Simulation summary

At the HSE06 level, BSiSbN₄ (#146) shows a calculated E_g of 4.03 eV.
According to r2SCAN+SOC, TiTaNbAl9 (Fmm2) has a calculated E_g of 0.00 eV.
At the evGW0@r2SCAN level, GaAl₄N₅ (#71) (at 9 GPa) shows a calculated E_g of 5.33 eV.
At the HSE06 level, Sn₂C (#119) shows a calculated E_g of 0.00 eV.